Computed values

reaction Al(C2H5)2(EtCp)* → Al(C2H5)2* + (EtCp)* on Al/Ir-terminated IrAl(110) | r2SCAN+rVV10//rev-vdW-DF2 (remark: the same calculation in rev-vdW-DF2 missed its lab check) | activation barrier from the adsorbed reactant: 0.81 eV | energy of the transition state relative to the gas-phase reactant: -3.15 eV
glassy InGaZnO4, O atom (bonded to 3 In and 1 Zn; 3.08 Å from the defect) at interstitial H (charge -1; as H on metal; nearest metals In at 1.8 Å, In at 2.0 Å, Ga at 3.0 Å, Ga at 3.0 Å and In at 3.1 Å) | LAK on r2SCAN geometries (remark: such values missed their lab check; a learned potential made the glass; usually not the lowest form at this charge; includes a lasting rearrangement of the glass) | quadrupole coupling C_Q of ¹⁷O: -1.76 MHz
pristine IrO2 (110) facet, surface O atom (bonded to 2 Ir; level with the surface's top heavy atom; one of 6 alike) | r2SCAN on r2SCAN+rVV10 geometries (remark: the thin slab distorts) | Bader charge of O (ground state): -0.77 e | Bader charge of O (with the core hole, counting its charge): -0.61 e
amorphous SiO2 on amorphous InGaZnO4 (model 2), Si atom (bonded to 4 O at 1.63 to 1.64 Å; 5.5 Å into the amorphous SiO2 from the interface) in a stack | HSE06 ΔSCF (remark: atoms' shifts narrowly missed their lab check; one small model of the interface; the frozen core made Si's shifts 12% too large in test molecules) | core-level Si 2p binding-energy shift (relative to the mean line inside the amorphous SiO2): -0.02 eV
free-standing (01-11) film of 6 cation layers cut from hexagonal (P-3m1) La2O3, Miller indices referred to a 3.9 × 3.9 × 6.1 Å cell, 2×1 surface cell, 3 H2O adsorbed per 55 Å² cell on each surface | r2SCAN+rVV10 (remark: not checked against measurements) | mean bond length of OH bound to 2 cations (at the surface): 2.54 Å | mean Bader charge of OH bound to 2 cations (at the surface): -0.76 e | mean bond length of OH bound to 3 cations (at the surface): 2.57 Å | mean Bader charge of OH bound to 3 cations (at the surface): -0.76 e | mean bond length of OH bound to 5 cations (at the surface): 2.73 Å | mean Bader charge of OH bound to 5 cations (at the surface): -0.77 e
ligand redistribution SnCl2(g) + Si2H6(g) → SnHCl(g) + SiH3SiH2Cl(g) | r2SCAN-D4//ωB97X-D3(BJ) (remark: not checked against measurements) | reaction enthalpy at 298 K: 68.8 kJ/mol
zinc blende SiGe, vacant Ge site neighboring B replacing Si, ordered alloy, total magnetic moment 1 μB for q = 0 and 0 μB for q = -1 | hybrid DFT (HSE06) (remark: the same atoms are lower as another defect; the spin is unsure; such values missed their lab check) | emission width at 0 K (electron capture at charge 0): 0.06 eV | emission width at 0 K (hole capture at charge -1): 0.05 eV
SiO2 on the polar faces of 4H-SiC, interstitial C (charge 0; 1.0 Å into the amorphous SiO2 from the interface at the Si face (0001) of 4H-SiC; nearest its centre are C at 0.0 Å, H at 1.1 Å and O at 1.5 Å) in a stack | PBEsol on HSE06 geometries (remark: atoms' shifts narrowly missed their lab check; one small model of the interface; a bond of the stack has broken) | initial-state O 1s binding-energy shift caused by the defect (one atom 1.5 Å from the defect's centre): 0.01 eV | initial-state Si 2p binding-energy shift caused by the defect (one atom 1.8 Å from the defect's centre): -0.66 eV | initial-state Si 2p binding-energy shift caused by the defect (one atom 2.0 Å from the defect's centre): 0.57 eV | initial-state Si 2p binding-energy shift caused by the defect (one atom 2.6 Å from the defect's centre): -0.46 eV | initial-state C 1s binding-energy shift caused by the defect (one atom 2.7 Å from the defect's centre): -0.24 eV | initial-state O 1s binding-energy shift caused by the defect (one atom 2.7 Å from the defect's centre): -0.15 eV
ScAl7N8 [Cm], interstitial Mo, an ordered alloy | DFT (r2SCAN) (remark: this charge state isn't settled) | Bader charge of the Mo atom (defect charge +4): 1.53 e
gas-phase dissociative electron attachment e⁻ + InMe(iPr) → In(iPr) + CH3⁻ | B2GP-PLYP-D3(BJ)//ωB97X-D3(BJ) (remark: not checked against measurements) | thermochemical threshold energy at 0 K: 1.10 eV
Ge(111), with one H on each top Ge atom, etch step (*Ge)3GeF + HF(g) + HF(g) → (*Ge)2GeF2 + *GeH + HF(g) (HF breaking the Ge-Ge back bond, with a second HF as the proton's relay), 1.25 nm² cell | r2SCAN+rVV10 | Ge-F distance at the transition state (a bond that the reaction forms): 2.85 Å | F-H distance at the transition state (a bond that the reaction forms): 1.23 Å | Ge-H distance at the transition state (a bond that the reaction forms): 1.75 Å | F-H distance at the transition state (a bond that the reaction breaks, shorter of two): 1.07 Å | F-H distance at the transition state (a bond that the reaction breaks, longer of two): 1.58 Å | Ge-Ge distance at the transition state (a bond that the reaction breaks): 2.94 Å
clean (110) surface of molybdenum, MoCl5 adsorbed on a full inhibitor layer of pyridine (bound by pyridine → C5H4N* + ½ H2; 4.6 per nm²), surface cell area 1.54 nm², p = 10 Pa | transition-state theory on rev-vdW-DF2//r2SCAN+rVV10 (remark: not checked against measurements; each molecule is taken to wait as the bound ion; the adsorbed precursor is ionized, so this holds only at about one per cell; with estimated vibrations) | log10 of the equilibrium fractional coverage by the intact molecule, ignoring reactions (400 °C): 0.0
one Cd atom on free-standing monolayer h-BN with a 21.8° tilt boundary of pentagons and heptagons, with B-B bonds, where it lands from above | r2SCAN+rVV10 | Bader charge of Cd: 0.06 e | Hirshfeld moment of Cd: 0.00 μB | net spin moment: 0 μB | shortest Cd-B distance: 3.02 Å
L10 TiAl(111) with a flat, clean surface, slab cell with in-plane area A = 111 Å^2 | PBEsol + Boltzmann transport (remark: the same calculation in r2SCAN missed its lab check on pure metals) | diffuseness 1 - p of electron scattering (share of drift momentum lost, 0 if specular): 0.845 | added resistivity times thickness per surface of a thick film (averaged over current directions): 15.00 μΩ cm nm | added resistivity times thickness per surface of a thick film (current along [1-10]): 12.77 μΩ cm nm | added resistivity times thickness per surface of a thick film (current along [11-2]): 17.23 μΩ cm nm | diffuseness 1 - p of electron scattering (share of drift momentum lost, 0 if specular) (before relaxation): 0.821 | added resistivity times thickness per surface of a thick film (if it were fully diffuse): 17.76 μΩ cm nm
gaseous GaMe3(C2H4), name: (ethylene)trimethylgallium | ωB97M-V//ωB97X-D3(BJ) | C 2p share of the extra electron's orbital in the relaxed anion: 84 % | Ga 4p share of the extra electron's orbital in the relaxed anion: 4 % | root-mean-square radius of the extra electron's orbital in the relaxed anion: 1.9 Å
Sn-alloyed polar Pca2₁ Hf0.5Zr0.5O2 with Sn on 6.25% of cation sites, (001)-oriented film at 0% biaxial strain, single Hf15Zr15Sn2O64 special quasirandom structure | DFT (r2SCAN) (remark: not checked against measurements) | mean static permittivity (at fixed strain): 23.7 | static permittivity normal to the film (at fixed strain): 25.7 | mean optical permittivity: 4.85 | static permittivity along the long axis a (at fixed strain): 20.0 | static permittivity along b (at fixed strain): 25.5 | static permittivity along the polar axis c (at fixed strain): 25.7